First-principles data

We ran rVV10 on a substitutional I impurity at the Te site (site 2 of 3) in Sb₄Se₃Te₃ [Cm, No. 8] (1 in every 9 substituted) and found that its substitution energy is -0.26 eV.
We ran HISS on a substitutional Rb impurity at the Ba site in AuBaGe [P6₃/mmc, No. 194] (with 5.56% rubidium) and found that its density of states within about 0.4 eV of the Fermi level is 0.568 states/eV per atom.
We ran PBEsol on Nb substituting for Ba in cubic BaSnO3 [Pm-3m] (1 in 8) (remark: doubtful) and found that its net spin moment of the cell is 1.296 μB and its largest spin moment on one atom is 0.586 μB.
When the (11-20) facet of BaTa₂O₆ (barium metatantalate) [P-31m, No. 162] (8.0 Å thick film) is calculated with PBEsol, the electron affinity is 3.48 eV.
We ran HSE06 on the (100) surface of La2RhAl4Ge2 [I4/mmm] (6.4 Å film) and found that its density of states within about 0.2 eV of the Fermi level is 0.397 states/eV per atom.
When a neutral Ti vacancy (site 1 of 2) in ZrTi3Pd12 [P4/mmm] (32-atom cell, from the pure elements) is calculated with PBEsol, the formation energy is 3.24 eV.
When K₂HfF₆ (potassium hexafluorohafnate) [P-62m, No. 189] is calculated with rSCAN (remark: doubtful: it includes the strain energy of another functional's geometry), the formation energy is -3.67 eV/atom.
We ran PET-OMat-S (machine-learned potential) on the (11-20) surface of Ru2Ni2Cu3 [R3m] (6.4 Å film) and found that its surface energy is 2.12 J/m2.
We ran WC on a substitutional Ta impurity at the Ca site in Bi₂In₂Ca [P6₃/mmc, No. 194] (1 in every 6 substituted) (remark: doubtful: it includes the strain energy of another functional's geometry) and found that its substitution energy is 4.75 eV.
We ran r2SCAN on SnCuAg₂Te₄ [I-42m, No. 121] and found that its formation energy is -0.14 eV/atom.
When a neutral Pt antisite on the Ge site in PtCuCaGe₂ [I-4m2, No. 119] (supercell size: 25 atoms, reference: pure elements) is calculated with mBEEF (remark: doubtful: it includes the strain energy of another functional's geometry), the formation energy is 0.08 eV.
We ran r2SCAN50 on a substitutional Te impurity at the W site in hexagonal tungsten disilicide [P6₂22, No. 180] (1 in every 9 substituted) and found that its theoretical widest gap near the Fermi level is 1.437 eV and its theoretical gap between filled and empty levels is 1.437 eV. Experiment gives WSi2 (hexagonal, P6222) a band gap of 0.4 eV (film, thermal gap from intrinsic region above 800 K, metastable phase, sheet resistivity vs temperature).
When Sr5Pb3O8 [Imm2] is calculated with r2SCAN+rVV10 (remark: doubtful: the cell and its end members may not have kept one structure), the energy of mixing from PbO and SrO in the Pbcm structure is 27.05 meV/atom.
When the RuMo₂V₃ (010) surface [Cmmm, No. 65] (12.8 Å thick film) is calculated with SG4, the density of states within about 0.2 eV of the Fermi level is 0.794 states/eV per atom.
When the AlSiCN (11-20) surface [P3m1, No. 156] (10.8 Å thick film) is calculated with PBEsol, the surface energy is 2.59 J/m2.
We ran PBEsol on a substitutional Ru impurity at the Ir site (next to 12 Ir) in Ir₇Nb [Fm-3m, No. 225] (1 in every 28 substituted) (remark: doubtful) and found that its substitution energy is -0.24 eV.
When a neutral C vacancy (site 3 of 6) in Ta3Nb2TiC6 [P1] (24-atom cell, from the pure elements) is calculated with PBEsol (remark: doubtful: it relaxed to a cell whose proportions differ from the given one's by over 8%), the formation energy is 0.51 eV.
We ran PBEsol on a neutral Ir vacancy in Ba2IrPtGe [P4/nmm] (30-atom cell) and found that its density of states within about 0.4 eV of the Fermi level is 0.431 states/eV per atom.
When the Fe₃W₂Si (10-10) surface [P6₃/mmc, No. 194] (12.2 Å thick film) is calculated with PBEsol, the work function is 4.83 eV.
When a sheet of Si2Te2I [P-1] (1 layer) is calculated with HSE06+D3, the electron affinity is 3.20 eV.
We ran TM on a substitutional Cl impurity at the B site in hexagonal titanium diboride (1 in every 16 substituted) and found that its density of states within about 0.4 eV of the Fermi level is 0.341 states/eV per atom.
We ran r2SCAN on a neutral Li interstitial defect in Sn₄GeTe₅ [C2/m, No. 12] (30 atoms/cell) and found that its theoretical gap between filled and empty levels is 0.000 eV.
We ran HSE06 on Bi substituting for Sn (site 3 of 6) in SiSn [Pm] (1 in 12) (remark: doubtful) and found that its substitution energy is 0.84 eV.
We ran r2SCAN+D3(BJ) on a neutral Mo antisite on the Ta site (site 3 of 4) in MoTa₅N₆ [P-6, No. 174] (supercell size: 36 atoms, reference: pure elements) and found that its formation energy is 2.49 eV.
When a (100) slab of Ga₄Ti₂La (thickness ≈ 14 Å, indices referred to the ordered cell, Al substituted for the outermost Ga) is calculated with PBEsol, the mean distance to the nearest neighbour is 2.705 Å, the height between the outermost atoms is 12.88 Å and the distance from a replaced site to the nearest atom of the rest of the film is 2.662 Å.
We ran r2SCAN on BiAg₂Ca₄SbS₈ [C2/m, No. 12] and found that its theoretical band gap is 1.38 eV.
We ran HISS on the (11-20) surface of HfTi2MoN4 [P-3m1] (4.4 Å film) (remark: doubtful: it includes the strain energy of another functional's geometry) and found that its surface energy is 2.75 J/m2.
We ran r2SCAN on CrC (chromium monocarbide) [Cmcm, No. 63] and found that its density is 6.561 g/cm³, its mean distance to the nearest neighbour is 1.991 Å and its mean distance from C to its 9 nearest neighbours is 2.141 Å.
When SnNb₄C₂S [P-6m2, No. 187] is calculated with r2SCAN, the density of states within about 0.4 eV of the Fermi level is 0.441 states/eV per atom.
When a neutral In antisite on the Pt site in In₃Pt₂RhMg₃ [P31m, No. 157] (54 atoms/cell) is calculated with rev-vdW-DF2, the density of states within about 0.4 eV of the Fermi level is 0.404 states/eV per atom.
We ran HISS on the MgBaO₂ (010) surface [Pnma, No. 62] (8.7 Å thick film) (remark: doubtful: it includes the strain energy of another functional's geometry) and found that its surface energy is 1.25 J/m2.
When PbCuAsO₄ [P-1, No. 2] is calculated with HSE06, the theoretical band gap is 3.29 eV.